When Ca4PSbO (I4mm) ((001) plane strained biaxially by +1.6%) is calculated with HSE06@PBE, the calculated E_gap is 2.05 eV.